crystal & case & theory & remark & isotropic H-1 hyperfine coupling of the atom with the most spin (charge state 0) [MHz] \\
\hline
H_i near SiO$_{2}$ on polar-face 4H-SiC (model 3) & 4.9 Å deep on the 4H-SiC side of interface 1, Si-face 4H-SiC(0001)/SiO$_{2}$, 1 C + 1 Si bonds at q = +1, 3 Si bonds at q = -1 & HSE & one site in one model; this method missed its lab check & 1048.3 \\